DFT results

Calculations on Al4AsP3O16 in I-4 with DFT (LDA) (remark: doubtful: it includes the strain energy of another functional's geometry) yield a mixing energy relative to AlAsO4 and AlPO4 in the I-4 structure of 1.395 meV atom⁻¹.